First-principles data

We ran AM05 on NaCeP2Se6 in P21/c and found that its heat of formation is -0.73 eV atom⁻¹.